HSE gives Ti3Ir2Pt in P4/mmm (+2.4% biaxial strain in the (001) plane, other dimensions held) an electronic density of states near the Fermi level (within about 0.2 eV) of 0.760 states/eV per atom, an E_strain of 27.59 meV per atom and a ⟨σ∥⟩ (tension positive) of 11.36 GPa.